Calculated properties

- hydrogen at the coincidence-lattice interface of iridium (111) with the (0001) face of β-phase Si3N4, area per solute 1.60 nm², supercell with 25:3 surface cells, rotation angle 30°, in-plane strains in Si3N4 of 3.2% and 3.2%: r2SCAN (remark: not checked against measurements; an idealized interface, with no sites tried inside the Si3N4) segregation energy at the most stable site, relative to an interstitial site in bulk Ir (negative = favorable segregation) -2.00 eV
- amorphous indium gallium zinc oxide with an atomic ratio of In:Ga:Zn = 1:4:1, O atom (bonded to 1 In, 1 Ga and 1 Zn; 3.18 Å from the defect) at an O vacancy (charge 0; the missing O was bonded to 1 In, 1 Ga and 1 Zn; nearest metals Ga at 1.5 Å, In at 1.6 Å, Zn at 2.2 Å, Ga at 3.3 Å and Ga at 3.6 Å): HSE06 on r²SCAN geometries (remark: such values missed their lab check; a learned potential made the glass) nuclear quadrupole coupling constant C_Q of ¹⁷O 6.25 MHz
- β-Ga2O3 [C2/m], Hg on Ga's site, charge -1, on the Ga site with 6 O at 1.94 to 2.07 Å, atom: Ga with 6 O at 1.90 to 2.06 Å, 3.1 Å from the defect: PBEsol ΔSCF on r²SCAN geometries (remark: such values missed their lab check, which had only other elements) Ga 2p binding energy shift with respect to the corresponding site in the pristine bulk -0.50 eV, Ga 2p core-level binding energy shift relative to the average over Ga sites in the perfect crystal -0.56 eV
- freestanding (010)-oriented antipolar Pbca ZrO2 thin film with a thickness of 6 cation layers, indices for (a, b, c) = (10.1, 5.3, 5.1) Å, 5 H2O(ads) per 51 Å² on each side: r²SCAN+rVV10 (remark: this method missed its lab check; the bare film is only metastable) ΔE_ads per H2O vs. the bare slab (exothermic if negative) -1.437 eV
- Y at the Σ5 (310)/[001] symmetric tilt GB in body-centred cubic Mo, Mo-site substitution at the loosest site, GB area per solute 0.78 nm²: r2SCAN (remark: this method missed its lab check) solute segregation energy, referenced to a substitutional site in bulk Mo (negative values favour segregation) -1.09 eV
- hydroxylated (0001) slab of hexagonal La2O3 (OH coverage: 10.0 nm⁻²), adsorbed product of the step O-AlMeCl* + H2O → O-AlCl(OH)* + CH4 (earlier: AlMe2Cl monomer binds at O-H and loses Me as CH4), adsorbate coverage of 0.83 per nm²: r²SCAN on r²SCAN+rVV10 geometries (remark: one of several forms of this termination; the surface is metastable, as it has a lower form; the product may have lower forms) ΔE_vac relative to the adsorbate-free surface 0.70 eV
- Y-doped layered hexagonal AlN (33.3% of cation sites, layers held flat), pinned to the wurtzite polymorph's (0001) surface mesh, biaxial in-plane strain of 0%, cation disorder from a single Al32Y16N48 SQS: r²SCAN+rVV10 mean qB(Al) 2.49 e, mean qB(Y) 1.95 e, mean qB(N) -2.31 e
- H interstitial in the interfacial region of HfO2 on Ga-terminated (001) GaAs, 2.5 Å into the GaAs from interface 2, the lower cation-terminated (001) face of GaAs against HfO2, bonded to 1 As at charge +1, bonded to 1 Ga at charge -1: TASK (remark: one site in one model; a metastable level in HSE06; the same calculation in HSE06 missed its lab check) energy of the +1/0 transition level relative to the valence-band edge of GaAs 1.10 eV, energy of the 0/-1 transition level relative to the valence-band edge of GaAs 0.18 eV
- RhAl [Pm-3m], dissolved W, rich limits set by the pure elements or spontaneous vacancies, ignoring other compounds: RPBE on r²SCAN geometries (remark: the same calculation in r2SCAN missed its lab check) equilibrium activation energy for diffusion by the Rh vacancy mechanism, relative to its most stable site (Rh-rich limit) 6.09 eV, activation energy for Al-vacancy-mediated diffusion at equilibrium under Rh-rich conditions, referenced to the most stable site 3.00 eV, activation energy for Rh-vacancy-mediated diffusion at equilibrium under Al-rich conditions, referenced to the most stable site 3.49 eV, equilibrium activation energy for diffusion by the Al vacancy mechanism, relative to its most stable site (Al-rich limit) 6.74 eV
- magnesium monoxide [Fm-3m, no. 225], Ti-for-Mg substitution next to an Al-for-Mg substitution (TiMg–AlMg), charge +1, spin 1, about C2v symmetry, nucleus: O with 5 Mg at 2.08 to 2.12 Å and 1 Ti at 2.14 Å, 2.14 Å from the atom with the most spin, mean of 2 alike: DD-PBE0 on HSE06 geometries (remark: the sign means little, as η is near 1) ¹⁷O quadrupolar coupling constant CQ -0.53 MHz
- cubic indium monophosphide [F-43m, no. 216], Ga-for-P substitution (GaP), charge +3, spin 1/2, about Cs symmetry, nucleus: P with 4 In at 2.54 to 2.56 Å, 7.23 Å from the atom with the most spin, mean of 2 alike: DD-PBE0 on HSE06 geometries (remark: this charge is never the stable one) Voronoi atomic spin population ρ 0.018 electrons
- dissociation of adsorbed (CH3)2NNH2 into adsorbed CH3N(CH2)NH2 and H on CH2CHCHCH2-precovered Ru(0001) (2.0 CH2CHCHCH2 per nm²), 1.02 nm² of surface per periodic cell: harmonic transition-state theory on r²SCAN+rVV10//rev-vdW-DF2 (remark: the same calculation in rev-vdW-DF2 missed its lab check on clean surfaces' barriers; may be too fast, as any rise to the separated fragments isn't counted) log10 of the forward rate constant in s⁻¹ at 200 °C 8.3, log10 of the forward rate constant in s⁻¹ at 300 °C 9.0, log10 of the forward rate constant in s⁻¹ at 400 °C 9.6
- migration of the P atom deeper into Nb at its (110) surface, 1.6 P atoms/nm², from the most stable surface site to the most stable site 2.15–4.3 Å below the surface: rev-vdW-DF2 (remark: not checked against measurements) ZPE-uncorrected overall barrier 3.55 eV, ZPE correction to the activation energy 0.01 eV, rate prefactor ν at 300 °C 1.9e+12 s⁻¹
- amorphous indium gallium zinc oxide with an atomic ratio of In:Ga:Zn = 5:1:6, In atom (with a share of the trapped electrons; neighbours O at 2.14, 2.15 and 2.20 Å; nearest metal Ga at 2.77 Å; 1.7 Å from the defect) at an O vacancy holding one H (charge -1; as H on metal; the missing O was bonded to 2 In and 1 Ga; nearest metals Ga at 1.6 Å, In at 1.7 Å, In at 2.4 Å, Zn at 3.3 Å and Zn at 3.7 Å): LAK ΔSCF on r²SCAN geometries (remark: not checked against measurements; a learned potential made the glass; it may ionize in a larger cell; metals trap two of the electrons, and in HSE06 such forms are almost never as stable as charge +1; without the cell's charged background, about 0.2 eV higher per unit of positive charge) In 3d BE shift vs. mean In BE of the defect-free film -0.41 eV
- gaseous GeCl2Br, name: bromodichlorogermyl radical: binary-encounter-Bethe (BEB) theory on G0W0 levels//ωB97X-D3(BJ) (remark: not checked against measurements) total EI cross section (10 eV) 0.0333 Å², total EI cross section (12 eV) 0.370 Å², total EI cross section (15 eV) 2.46 Å², total EI cross section (20 eV) 6.15 Å², total EI cross section (30 eV) 10.8 Å², total EI cross section (50 eV) 14.0 Å²
- H at an interstitial site in amorphous In-Sn oxide (In:Sn = 5:1 at. ratio), averaged across samples: HISS (remark: a learned potential made the glass; not checked against measurements) E_CBM − ε(+1/-1) for the lowest-energy site at each q (hydride only at q = -1) -1.08 eV
- amorphous In-Zn oxide (In:Zn = 2:1), Zn atom (with a share of the trapped electrons; neighbours O at 1.90, 2.07 and 2.13 Å; nearest metal In at 2.56 Å; 3.78 Å from the defect) at interstitial H (charge -1; as a hydroxyl; nearest metals Zn at 2.5 Å, Zn at 2.7 Å, In at 2.7 Å, In at 3.0 Å and In at 3.0 Å): LAK on r²SCAN geometries (remark: such values missed their lab check; a learned potential made the glass; the structure isn't a minimum in HSE06; it may ionize in a larger cell; metals trap two of the electrons, and in HSE06 such forms are almost never as stable as charge +1; includes a lasting rearrangement of the glass; the sign means little, as η is near 1) ⁶⁷Zn quadrupolar coupling constant C_Q -20.3 MHz, quadrupole asymmetry parameter η 0.98
- β-Si3N4(0001) with 6.0 NH2 and 6.0 NH per nm², band of the scissor of NH2 bonded to Si (2 modes per cell) at the reacting site after the step N-H* + Ru(EtCp)(dmpd) → N-Ru(EtCp)* + Hdmpd (dmpd = 2,4-dimethylpentadienyl), 1.5 nm² cell: rev-vdW-DF2 (remark: not checked against measurements; the product may have lower forms) out-of-plane IR intensity per cell 7.2 km/mol
- iPrOH adsorbed on GaN(0001), with NH2 on three in four of the top Ga atoms and NH3 on the rest, 0.95 intact molecules per nm²: r²SCAN+rVV10 (remark: not checked against measurements; the slab has an unscreened polarization field) E_ads (negative for stable adsorption) -0.52 eV
- zirconium disulphide [P-3m1, no. 164], 1T, tension along [0001], other stresses relaxed: rev-vdW-DF2 true axial stress σt under 1% tensile strain 0.35 GPa, true axial stress σt under 2.5% tensile strain 0.77 GPa, true axial stress σt under 5% tensile strain 1.25 GPa, true axial stress σt under 7.5% tensile strain 1.50 GPa, true axial stress σt under 8.8% tensile strain 1.57 GPa, true axial stress σt under 10% tensile strain 1.62 GPa
- amorphous indium gallium zinc oxide with an atomic ratio of In:Ga:Zn = 2:1:2, O atom (bonded to 1 Ga and 3 Zn; 2.99 Å from the defect) at an O vacancy with one H 3.2 Å away (charge -1; as H on metal; the missing O was bonded to 1 In, 1 Ga and 2 Zn; the metals nearest to the vacant site are Ga at 1.5 Å, In at 1.9 Å, Zn at 2.2 Å, In at 3.0 Å and In at 3.6 Å): r2SCAN (remark: not checked against measurements; a learned potential made the glass; metals trap two of the electrons, and in HSE06 such forms are almost never as stable as charge +1; without the cell's charged background, about 0.2 eV higher per unit of positive charge; with the core hole its sign may differ) O 1s binding energy shift in the initial-state approximation, relative to the O mean in the pristine film -0.63 eV, initial-state O 1s core-level binding energy shift relative to the same atom in the defect-free structure -0.19 eV
- Ta(CH3)2Cl adsorbed on Al-terminated Al3Ta(110) precovered with 2.9 C2H5 per nm², 1.4 nm² cell: rev-vdW-DF2 (remark: this method missed its lab check on clean surfaces) E_form using solid Ta and CH4, HCl and H2 gases as references -0.13 eV, adsorption energy relative to that on the clean surface (positive = destabilized) -0.11 eV
- clean AlN(10-10) surface, B atom (bonded to 3 F, and to N of the surface) of intact adsorbed BF3, adsorbate coverage of 1.08 per nm²: r²SCAN ΔSCF on r²SCAN+rVV10 geometries (remark: its lab check passed, but had no case like this; at best metastable, as a reacted form is lower; a bond of the surface opens) B 1s binding energy (referenced to the vacuum level of the adsorbate-free surface, calibrated to one measured line) 199.18 eV
- vacant O site near the amorphous HfO2/monolayer WSe2 interface, 6.3 Å into the amorphous HfO2 from interface 1, total charge 0, reaction: among the atoms of the O vacancy + H2, a step that breaks Hf-O, Hf-O, Hf-O and Hf-H and forms Hf-H and Hf-O: HISS (remark: one path at one site in one model; the start differs between HSE06 and r2SCAN; not checked against measurements) energy change of the reaction (products minus reactants) -0.08 eV